Calculated properties

DFT-PBEsol gives Sc3CoRh2Pt6 in C2/m (-3.6% biaxial strain in the (001) plane) a volume of 14.2 Å³/atom.
DFT-PBEsol predicts that CdSn5Te6 in C2/m (+3% biaxial strain in the (001) plane) has a volume of 31.1 Å³/atom.
hybrid DFT (HSE06) gives Sc5PSe4 in I4/m (pressure: 4 GPa) a calculated band gap of 0.00 eV.
DFT (r2SCAN) gives PdPtB in Fdd2 a density of states within about 0.4 eV of the Fermi level of 0.248 states/eV per atom and an energy relative to the Pmn21 order of -8.759 meV/atom.
DFT (LDA) predicts that Au3SbO4 in P-43n (remark: doubtful: it includes the strain energy of another functional's geometry) has a formation energy of -0.23 eV/atom.
hybrid DFT (HSE06) predicts that SnMgS2 in I-42d has a density of 3.096 g/cm³, a mean distance to the nearest neighbour of 2.549 Å, a lattice constant a of 6.221 Å, a lattice constant c of 11.48 Å and a mean distance from the Sn site to its 4 nearest neighbours of 2.814 Å.
B1WC gives AgBC4N4 in P-43m (pressure: 6 GPa) a calculated band gap of 5.67 eV.
DFT (r2SCAN) gives SnPd4In in Cmmm a volume of 16.6 Å³/atom.
MACE-MPA-0 (machine-learned potential) predicts that In5AlSb3As3 in P3m1 (cell parameters taken from Ga5AlSb3As3) has an elastic constant C44 of 12.50 GPa, a Poisson's ratio (Hill average) of 0.428, a longitudinal speed of sound in a polycrystal of 4.370 km/s, a transverse speed of sound in a polycrystal of 1.552 km/s and an elastic Debye temperature of 175.5 K.
DFT (LDA) predicts that HfPtVS6 in P-31m has a net magnetic moment of 0.11 μB/atom.
GW (G0W0@HSE06) predicts that GeSe2 in I-42d has a calculated band gap of 3.30 eV. Experimentally, GeSe2 (amorphous) has an optical gap of 2.18 eV (298 K, Tauc gap).
hybrid DFT (HSE06) gives Rh5Cu in P-3m1 a calculated band gap of 0.00 eV.
DFT-PBEsol gives Mn2Fe3Pt2Ni in Pmm2 (pressure: 6 GPa) (remark: not the ground state; doubtful: it relaxed to a cell whose proportions differ from the given one's by over 8%) a density of states within about 0.2 eV of the Fermi level of 1.030 states/eV per atom, a spin polarisation near the Fermi level of 15.68 % and a largest spin moment on one atom of 2.127 μB.
PET-MAD-S 1.6 (machine-learned potential) gives KLi2Pb2Cl8 in P-1 a lowest optical phonon at the zone centre (negative if imaginary) of -116.3 cm⁻¹.
PET-OMAD-S (machine-learned potential) gives Mg3HgSSe3 in Pm a formation energy of -0.99 eV/atom.
rev-vdW-DF2 predicts that CoGe2F6 in P-1 (on the lattice of CrGe2F6) has a calculated band gap of 0.57 eV.